amorphous HfO2 with 6.7 OH groups/nm², surface Hf atom (bonded to 6 O, and to I of the adsorbate; 3.2 Å below the adsorbate-free surface's top heavy atom) beside reacted HI (split into I (on Hf) and H (on O)), coverage 0.84 per nm² / HSE06 ΔSCF on r2SCAN+rVV10 geometries (remark: its lab check passed, but had no case like this; one small patch, and a learned potential made the glass; other products may be lower; less sure for a transition metal in a compound) / Hf 4f7/2 BE shift from the substrate signal 0.25 eV
β-Si3N4(0001) termination carrying 6.0 NH2 + 6.0 NH per nm², Hf atom (in HfI3; bonded to 3 I, and to 4 N of the surface) of the adsorbed product of the step N-H* + HfI4 → N-HfI3* + HI, coverage 0.67 per nm² / PBEsol ΔSCF on r2SCAN+rVV10 geometries (remark: not checked against measurements; the product may have lower forms; less sure for a transition metal in a compound) / Hf 4f7/2 BE shift from Hf with 4 bonded I neighbors in HfI4 vapor -3.15 eV
adsorbate-free W (110) facet, Hf atom (in Br4Hf; bonded to 4 Br, and to 4 W of the surface) of reacted HfBr4 (split into Br2Hf (on W) and 2 × Br (on W)), coverage 0.88 per nm² / PBEsol ΔSCF on r2SCAN+rVV10 geometries (remark: not checked against measurements; other products may be lower; less sure for a transition metal in a compound) / ΔBE(Hf 4f7/2) vs. Hf bonded to 4 Br in gas-phase HfBr4, after adding the work function Φ of the adsorbate-free surface -3.59 eV
(111)-oriented TiN with O on every N site of the next growth layer and H attached to one of every three such O atoms, Hf atom (in Cl3Hf; bonded to 3 Cl, and to 3 O of the surface) of the adsorbed product of the step O-H* + HfCl4 → O-HfCl3* + HCl, coverage 1.08 per nm² / PBEsol ΔSCF on r2SCAN+rVV10 geometries (remark: not checked against measurements; an idealized termination; the product may have lower forms; less sure for a transition metal in a compound) / ΔBE(Hf 4f7/2) vs. Hf bonded to 4 Cl in gas-phase HfCl4, after adding the work function Φ of the adsorbate-free surface -3.93 eV
bare a-InGaZnO4, Hf atom (bonded to 4 N, and to 2 O of the surface) of intact adsorbed Hf(NMe2)4, coverage 0.86 per nm² / HSE06 ΔSCF on r2SCAN+rVV10 geometries (remark: not checked against measurements; one small patch, and a learned potential made the glass; partly dissociated, with a bond stretched by over 18%; less sure for a transition metal in a compound) / change in hafnium 4f7/2 binding energy from Hf bound to 4 N in tetrakis(dimethylamino)hafnium gas 2.17 eV
hydroxylated bixbyite In2O3(111), with 3.4 bridging OH per nm², Hf atom (in C6H18HfN3; bonded to 3 N, and to 2 O of the surface) of the adsorbed product of the step O-H* + Hf(NMe2)4 → O-Hf(NMe2)3* + HNMe2, coverage 0.56 per nm² / HSE06 ΔSCF on r2SCAN+rVV10 geometries (remark: not checked against measurements; the product may have lower forms; less sure for a transition metal in a compound) / change in hafnium 4f7/2 binding energy from Hf bound to 4 N in tetrakis(dimethylamino)hafnium gas -0.57 eV
bare Co(0001), Hf atom (in Cl3Hf; bonded to 3 Cl, and to 2 Co of the surface) of the adsorbed product of the step HfCl4 → HfCl3* + Cl*, coverage 1.19 per nm² / PBEsol ΔSCF on r2SCAN+rVV10 geometries (remark: not checked against measurements; the product may have lower forms; less sure for a transition metal in a compound) / ΔBE(Hf 4f7/2) vs. Hf bonded to 4 Cl in gas-phase HfCl4, after adding the work function Φ of the adsorbate-free surface -3.24 eV
bare anatase-phase TiO2 (101) substrate, Hf atom (in Cl2Hf; bonded to 2 Cl, and to 4 O of the surface) of the adsorbed product of the step HfCl3* → HfCl2* + Cl* (earlier: HfCl4 dissociates at its bond to Cl), coverage 0.86 per nm² / HSE06 ΔSCF on r2SCAN+rVV10 geometries (remark: not checked against measurements; the product may have lower forms; less sure for a transition metal in a compound) / Hf 4f7/2 BE shift from Hf with 4 bonded Cl neighbors in HfCl4 vapor -1.98 eV
dried a-SiO2 slab with a free OH coverage of 1.4 nm⁻² and strained Si exposed at the surface, Hf atom (in Cl3Hf; bonded to 3 Cl, and to O of the surface) of the adsorbed product of the step O-H* + HfCl4 → O-HfCl3* + HCl, coverage 0.69 per nm² / HSE06 ΔSCF on r2SCAN+rVV10 geometries (remark: not checked against measurements; one small patch, and a learned potential made the glass; the surface is metastable, as it has a lower form; the product may have lower forms; less sure for a transition metal in a compound) / Hf 4f7/2 BE shift from Hf with 4 bonded Cl neighbors in HfCl4 vapor -0.89 eV
Ir(111) with one fcc-bound O atom per four top-layer Ir atoms (2×2 periodicity), Hf atom (bonded to 3 N and 5 C, and to O of the surface) of intact adsorbed HfCp(NMe2)3, coverage 0.98 per nm² / r2SCAN ΔSCF on r2SCAN+rVV10 geometries (remark: not checked against measurements; less sure for a transition metal in a compound) / core-level Hf 4f7/2 binding-energy shift (relative to Hf bonded to 3 N and 5 C in gaseous HfCp(NMe2)3, after adding the adsorbate-free surface's work function) 0.80 eV / initial-state part of the Hf 4f7/2 shift (relative to Hf bonded to 3 N and 5 C in gaseous HfCp(NMe2)3, after adding the adsorbate-free surface's work function) 2.60 eV / final-state (screening) part of the Hf 4f7/2 shift (relative to Hf bonded to 3 N and 5 C in gaseous HfCp(NMe2)3, after adding the adsorbate-free surface's work function) -1.80 eV
Si0.5Ge0.5(100)-(2×1), with one H on each dimer atom, Hf atom (in C4H12HfO4; bonded to 4 O, and to Ge of the surface) of reacted Hf(OMe)4 (inserted into a surface Ge-Si bond), coverage 0.82 per nm² / PBEsol ΔSCF on r2SCAN+rVV10 geometries (remark: not checked against measurements; one random arrangement of the alloy; other products may be lower; less sure for a transition metal in a compound) / core-level Hf 4f7/2 binding-energy shift (relative to Hf bonded to 4 O in gaseous Hf(OMe)4) -0.69 eV
pristine α-Al2O3(0001), Hf atom (in Cl2Hf; bonded to 2 Cl, and to 4 O of the surface) of the adsorbed product of the step HfCl3* → HfCl2* + Cl* (earlier: HfCl4 dissociates at its bond to Cl), coverage 0.73 per nm² / PBEsol ΔSCF on r2SCAN+rVV10 geometries (remark: not checked against measurements; the product may have lower forms; less sure for a transition metal in a compound) / Hf 4f7/2 BE shift from Hf with 4 bonded Cl neighbors in HfCl4 vapor -1.72 eV
bare Ge(100), with buckled dimers (p(2×2)), Hf atom (in C9H24HfN3; bonded to 3 N, and to 2 Ge of the surface) of the adsorbed product of the step Hf(NEtMe)4 → Hf(NEtMe)3* + NEtMe*, coverage 0.78 per nm² / r2SCAN ΔSCF on r2SCAN+rVV10 geometries (remark: not checked against measurements; the product may have lower forms; less sure, as electrons probably drifted into a level that the hole pulls down; less sure for a transition metal in a compound) / Hf 4f7/2 binding energy shift relative to Hf bonded to 4 N in gas-phase Hf(NEtMe)4 0.59 eV / final-state (screening) part of the Hf 4f7/2 shift (relative to Hf bonded to 4 N in gaseous Hf(NEtMe)4) -2.34 eV
Ru(0001), with a quarter layer of O in hcp hollows (2×2), Hf atom (bonded to 4 O, and to O and Ru of the surface) of intact adsorbed Hf(OMe)4, coverage 0.99 per nm² / PBEsol ΔSCF on r2SCAN+rVV10 geometries (remark: not checked against measurements; less sure for a transition metal in a compound) / core-level Hf 4f7/2 binding-energy shift (relative to Hf bonded to 4 O in gaseous Hf(OMe)4, after adding the adsorbate-free surface's work function) -0.68 eV
(10-10) surface of AlN with one NH2 group bound to each outermost aluminum atom and one hydrogen atom to each outermost nitrogen atom, Hf atom (in Cl3Hf; bonded to 3 Cl, and to 2 N of the surface) of the adsorbed product of the step N-H* + HfCl4 → N-HfCl3* + HCl, coverage 1.08 per nm² / PBEsol ΔSCF on r2SCAN+rVV10 geometries (remark: not checked against measurements; the product may have lower forms; less sure for a transition metal in a compound) / Hf 4f7/2 BE shift from Hf with 4 bonded Cl neighbors in HfCl4 vapor -3.73 eV
Si(100)-(2×1), with one Cl on each dimer atom, Hf atom (in C11H13Hf; bonded to 11 C, and to Cl of the surface) of reacted HfCp2Me2 (split into C11H13ClHf (with Cl from the slab, with no bond to the surface) and CH3 (on Si)), coverage 0.85 per nm² / PBEsol ΔSCF on r2SCAN+rVV10 geometries (remark: not checked against measurements; other products may be lower; less sure for a transition metal in a compound) / core-level Hf 4f7/2 binding-energy shift (relative to Hf bonded to 12 C in gaseous HfCp2Me2) -0.08 eV